Computed values

Formula & Symmetry & Theory & Computed band gap [eV] \\
\hline
Y2GaSi2 & Immm & HSE12s & 0.00 \\